DFT results

[GFN1-xTB (tight binding)] BAl3P3As [Pmm2, orthorhombic]: bulk modulus = 85 GPa
[DFT (PBEsol)] ScAl3GeO8 [Cm, monoclinic]: bulk modulus = 167 GPa